Computed values

According to the study of a defect (r²SCAN+rVV10, against HSE06's band edges), the point defect Na_{i} in ordered CdTe0.5Se0.25S0.25 (I-42m) has a mid-gap defect formation energy in the most favourable chemical-potential limit of -0.09 eV and a ΔEf of the interstitial (EF at mid-gap, μ of the pure element) of -1.36 eV.

At the the study of a defect (r²SCAN, against HSE06's band edges, with one trapped carrier's self-interaction removed) level, B on Ge's site in Sn3GeO5 (P21) shows a mid-gap defect formation energy in the most favourable chemical-potential limit of 0.58 eV.